First-principles data

dissociation of adsorbed SiCl3N(CH3)2 into SiCl2N(CH3)2* and Cl* on Si-terminated NiSi2(111) by RPBE//rev-vdW-DF2 (remark: the reactant is unbound in this method, so this means little) → barrier height from the adsorbed reactant to the transition state 1.27 eV
α-tantalum, substitutional zinc (ZnTa) by r²SCAN (remark: the same calculation in PBEsol missed its lab check) → relaxation volume -3.4 Å³, dE_f/dε for biaxial strain in the (110) plane, tension positive 41 meV/%, strain coefficient of the formation energy for uniaxial stress along [100], tension positive 11 meV/%
m-HfO2(-111) chlorinated to 9.2 Cl per nm², reaction Hf* + Cl* + Htfac(g) → Hf(tfac)* + HCl(g) (tfac = trifluoroacetylacetonate) at a top Hf atom (originally bonded to 4 O and 3 Cl), 1.31 nm² slab cell by r²SCAN+rVV10 (remark: not checked against measurements; includes the strain of a crowded layer; may include a rearrangement of the surface) → reaction energy of the ligand uptake step -0.95 eV
oxygen interstitial embedded in the layer of an unsupported 2H-MoTe2 monolayer by rev-vdW-DF2 (remark: not checked against measurements) → E^f[D^0] with O2(g) as the reservoir -0.84 eV